DFT results

gas-phase reaction SnF4(CO) → SnF4 + CO | ωB97M-V//PBE0-D3(BJ) (remark: not checked against measurements) | enthalpy of bond dissociation at 298 K: 23.0 kJ mol⁻¹ | G(products) − G(reactants) at 298 K and 1 bar: -13 kJ mol⁻¹ | G(products) − G(reactants) at 500 K and 1 bar: -39 kJ mol⁻¹ | G(products) − G(reactants) at 700 K and 1 bar: -65 kJ mol⁻¹
gas-phase reaction SiCl3(dmp) → SiCl3 + dmp, dmp: 3-dimethylaminopropyl | ωB97M(2)//PBE0-D3(BJ) (remark: not checked against measurements) | enthalpy of bond dissociation at 298 K: 396.1 kJ mol⁻¹
gas-phase reaction GeMe3(iPr-amd) → GeMe3 + iPr-amd, iPr-amd: N,N'-diisopropylacetamidinato | PBE0-D3(BJ) (remark: not checked against measurements) | enthalpy of bond dissociation at 298 K: 305.5 kJ mol⁻¹ | reaction entropy ΔS<sub>r</sub> (298 K, 1 bar): 213 J/(mol K)
gas-phase reaction AlCl2(NC4H8) → AlCl2 + NC4H8, NC4H8: pyrrolidino | ωB97M(2)//PBE0-D3(BJ) (remark: not checked against measurements) | enthalpy of bond dissociation at 298 K: 389.2 kJ mol⁻¹
gas-phase reaction Rh(EtCp)(C2H4)2 → Rh(C2H4)2 + EtCp | PBE0-D3(BJ) (remark: not checked against measurements) | enthalpy of bond dissociation at 298 K: 325.5 kJ mol⁻¹ | reaction entropy ΔS<sub>r</sub> (298 K, 1 bar): 211 J/(mol K)
gas-phase reaction In(triaz) → In + triaz, triaz: 1,3-diisopropyltriazenido | CCSD(T)//PBE0-D3(BJ) (remark: not checked against measurements; spin-orbit coupling is treated only roughly; the program warned about an electronic state) | enthalpy of bond dissociation at 298 K: 332.6 kJ mol⁻¹
gas-phase reaction VCl3(NHMe) → VCl3 + NHMe | ωB97M-V//PBE0-D3(BJ) (remark: not checked against measurements; unsure, as CCSD(T) disagrees) | enthalpy of bond dissociation at 298 K: 257.2 kJ mol⁻¹ | G(products) − G(reactants) at 298 K and 1 bar: 206 kJ mol⁻¹ | G(products) − G(reactants) at 500 K and 1 bar: 170 kJ mol⁻¹ | G(products) − G(reactants) at 700 K and 1 bar: 134 kJ mol⁻¹
the gas-phase reaction SiCl → Si + Cl | ωB97M(2)//PBE0-D3(BJ) | enthalpy of bond dissociation at 298 K: 421.6 kJ mol⁻¹
gas-phase reaction InH2(vinyl) → InH2 + vinyl | PBE0-D3(BJ) (remark: not checked against measurements) | enthalpy of bond dissociation at 298 K: 292.2 kJ mol⁻¹ | reaction entropy ΔS<sub>r</sub> (298 K, 1 bar): 158 J/(mol K)
gas-phase reaction SiH2(NHMe2) → SiH2 + HNMe2 | ωB97M(2)//PBE0-D3(BJ) (remark: not checked against measurements) | enthalpy of bond dissociation at 298 K: 143.7 kJ mol⁻¹
gas-phase reaction Cu(dmap)2 → Cu(dmap) + dmap, dmap: 1-dimethylamino-2-propoxo | r2SCAN-D4//PBE0-D3(BJ) (remark: not checked against measurements) | enthalpy of bond dissociation at 298 K: 362.9 kJ mol⁻¹
gas-phase reaction Zn(NMe2)2 → Zn(NMe2) + NMe2 | ωB97M-V//PBE0-D3(BJ) (remark: not checked against measurements) | enthalpy of bond dissociation at 298 K: 289.2 kJ mol⁻¹ | G(products) − G(reactants) at 298 K and 1 bar: 233 kJ mol⁻¹ | G(products) − G(reactants) at 500 K and 1 bar: 191 kJ mol⁻¹ | G(products) − G(reactants) at 700 K and 1 bar: 150 kJ mol⁻¹